low-density SiO2 glass, one NH3 molecule, most stable site in a single supercell, center 2.16 Å from the nearest unperturbed host atom, shortest guest–host distance d(N–Si) = 1.90 Å, static by r²SCAN+rVV10 (remark: the glass is a bond-switching model) -> net Bader charge on the molecule 0.06 e, max. bond length (molecule) 1.027 Å, maximum displacement magnitude among the glass matrix atoms 1.34 Å, host strain energy 1.89 eV, deformation energy E_def remaining after guest removal 0.31 eV